DFT results

With DFT (LDA), we obtain for a neutral Bi vacancy in ScZrBi (I4/mmm) (30-atom cell) a density of states within about 0.4 eV of the Fermi level of 0.979 states/eV per atom.